RhAgS2 [P63/mmc, no. 194]
functional: r2SCAN+rVV10
shear modulus: 23 GPa
Young's modulus: 65 GPa

GaCuK2As2 [P42/m, no. 84]
functional: r2SCAN+rVV10
net magnetic moment: 0.00 μB per atom

Pd2Sr3B2ON2 [I4/mmm, no. 139]
functional: r2SCAN+rVV10
net magnetic moment: 0.00 μB per atom

KB3CN2 [Amm2, no. 38], neutral N vacancy (V_N), N-rich
functional: r²SCAN
formation energy: 6.90 eV

SrLaInS4 [Pnma]
functional: r2SCAN+rVV10
cohesive energy: 4.90 eV/atom

HfGe11S24 [P2, no. 3]
functional: r2SCAN+rVV10
bulk modulus: 25 GPa

BeBaGeO4 [P31c, no. 159]
functional: r²SCAN
density: 4.85 g/cm³
energy above competing phases: 0 meV/atom
cohesive energy: 5.62 eV/atom

AlMgYSiO6 [Ibca, no. 73]
functional: r²SCAN
energy above competing phases: 31 meV/atom

K3CsSeS [R-3m, no. 166]
functional: HSE
volume: 39.0 Å³ per atom

BeGeB2N4 [I-4], (103) surface
functional: r²SCAN
remark: may be polar
surface energy: 2.83 J/m²

Ba2O(N3)F [C2/c]
functional: r2SCAN+rVV10
volume: 18.6 Å³ per atom

Ti15AlO32 [Cmmm, no. 65]
functional: r2SCAN+U
shear modulus: 124 GPa
Young's modulus: 316 GPa

RhBa2HO2 [Immm, no. 71]
functional: r²SCAN
formation energy: -1.75 eV per atom

Pd3B2 [R-3c]
functional: r²SCAN
density: 9.48 g/cm³
energy above competing phases: 102 meV/atom
cohesive energy: 5.07 eV/atom
states at Fermi level: 0.16 per eV per atom

Mn2MgSi4O12 [P-1, no. 2]
functional: r2SCAN+U+rVV10
shear modulus: 35 GPa
Young's modulus: 89 GPa

Zr6CuAu2 [Fmmm], (113) surface
functional: r²SCAN
surface energy: 1.79 J/m²